optB86b-vdW run on Li6Nb5WOF35 (P1) finished: crystallographic density Dx = 3.85 g/cm^3, decomposition energy (negative if stable) = 64 meV atom⁻¹
r²SCAN run on TiS2 (P-3m1) finished: crystallographic density Dx = 3.07 g/cm^3, cohesive energy = 5.03 eV/atom [measured: density = 3.22 g/cm³ (hexagonal), cohesive energy = 4.94 eV per atom (heats of formation)]
r²SCAN run on Ir2Ga2Ge (Pbcn) finished: crystallographic density Dx = 12.82 g/cm^3, decomposition energy (negative if stable) = 5 meV atom⁻¹, cohesive energy = 5.22 eV/atom, D(EF) = 0.04 per eV per atom
r²SCAN run on PrSmAl2O6 (R32) finished: crystallographic density Dx = 6.93 g/cm^3, decomposition energy (negative if stable) = 5 meV atom⁻¹
r2SCAN+D4 run on Pt2B (P-3m1) finished: crystallographic density Dx = 17.00 g/cm^3, decomposition energy (negative if stable) = 102 meV atom⁻¹, D(EF) = 0.29 per eV per atom
r²SCAN run on Co2ZrGe (Pnma) finished: crystallographic density Dx = 8.11 g/cm^3, decomposition energy (negative if stable) = 162 meV atom⁻¹, cohesive energy = 5.09 eV/atom, D(EF) = 0.35 per eV per atom
r²SCAN run on Ni4Cu20Be22PbSn (P4mm) finished: crystallographic density Dx = 6.75 g/cm^3, decomposition energy (negative if stable) = 28 meV atom⁻¹, D(EF) = 0.28 per eV per atom
r2SCAN+rVV10 run on CuHfF7 (P21) finished: crystallographic density Dx = 5.93 g/cm^3, decomposition energy (negative if stable) = 50 meV atom⁻¹, cohesive energy = 4.89 eV/atom